Computed values

Crystal; Symmetry; Method; Maximum Drude plasma frequency [eV]; Ratio of the largest to the intermediate principal plasma frequency
Zr3Ir; I-42m; r2SCAN+rVV10; 2.26; 1.2